Calculated properties

GaSb, germanium replacing gallium
functional: r²SCAN+rVV10
number of unpaired spins in charge state +1: 0.0
number of unpaired spins in charge state 0: 1
m_loc(Ge), q = 0, PAW-sphere projection: 0.12 μ_B

beta-Si3N4 in P63/m, Cr on Si's site, charge 0, spin 1, about Cs symmetry, nucleus: Si with 4 N at 1.71 to 1.74 Å, 2.94 Å from the atom with the most spin, mean of 4 alike
functional: HSE06 hybrid DFT
remark: the isotropic part lacks core polarization
²⁹Si isotropic hf coupling (Axx + Ayy + Azz)/3: -8.03 MHz
axial spin-dipolar term b of the ²⁹Si A-tensor (A∥ = a_iso + 2b): -0.87 MHz